Simulation summary

| Formula | Space group | Case | Theory | Volume [Å³ per atom] |
|---|---|---|---|---|
| GeO | P4/nmm | - | rev-vdW-DF2 | 14.3 |
| ordered Cd0.75Zn0.25Se | P3m1 | -0.75% equibiaxial strain in (0001) | MACE-MPA-0 (machine-learned potential) | 28.3 |